Calculated properties

PdNi3Si4 [I4mm, no. 107] by DFT (PBEsol) (remark: doubtful: the cell and its end members may not have kept one structure) → enthalpy of mixing ΔH_mix from the Pmmn end members NiSi and PdSi 35.02 meV atom⁻¹